When CuSiO₃ [Pmma] (-1% isotropic strain within the (001) plane) is calculated with PBEsol+SOC (remark: not the ground state), the net moment is 0.20 μB per atom.
We ran DFT-PBEsol on Ag₆As₂O₆SeS [R3] and found that its theoretical smallest direct gap is 0.643 eV.
We ran PET-MAD-S 1.6 (machine-learned potential) on Rb₃FrBr₄ [Cmmm] and found that its lowest optical phonon at the zone centre (negative if imaginary) is 27.57 cm⁻¹.
When ordered Sr₀.₅Ca₀.₅Se₂ [C2] is calculated with AFQMC, the cohesive energy is 3.819 eV/atom.
When Al₃Cu₂NiZr₃ [P-62m] is calculated with DFT-HSE06, the volume is 16.3 Å³ per atom.
We ran DFT-r2SCAN on VTi₂Ge₂Si₄ [C222] and found that its energy of formation is -0.41 eV per atom.
We ran RPA@r2SCAN on IrSrKH₆ [F-43m] and found that its energy of formation is -0.55 eV per atom.
We ran DFT-r2SCAN on HfNb3Mo2N6 [P3m1] and found that its resistivity from phonons at 300 K (in the basal plane) is 68.23 μΩ cm, its resistivity from phonons at 300 K (along c) is 2156 μΩ cm, its electron-phonon coupling constant λ is 1.455 and its electrons' mean free path at 300 K is 1.810 nm.